pristine copper (111) surface, one impact of a neutral 25 eV H atom, 0° off-normal, 0 K slab, initial line of flight 0.71 and 1.90 Å from two Cu atoms of the top layer, depth z positive into the slab from the outermost host atom; r2SCAN molecular dynamics (remark: the total energy wasn't well conserved; one trajectory, not a mean; leaves out the loss to the electrons, which may be larger); kinetic energy of the projectile (at 0.1 fs): 25.09 eV; kinetic energy of the projectile (at 1 fs): 26.05 eV; kinetic energy of the projectile (at 1.9 fs): 27.10 eV; kinetic energy of the projectile (at 2.8 fs): 25.29 eV; kinetic energy of the projectile (at 3.8 fs): 18.40 eV; kinetic energy of the projectile (at 4.8 fs): 25.46 eV
gaseous B(SH)3, name: tris(sulfanyl)borane; ωB97M-V without VV10//ωB97X-D3(BJ) (remark: not checked against measurements); mean static electronic polarizability: 11.7 Å³